With PBE+D3(BJ), we obtain for Si substituting for Sb (3-fold site) in Sb2SSeI2 [Pmn21] (1 in 8) a substitution energy E_sub of 0.91 eV.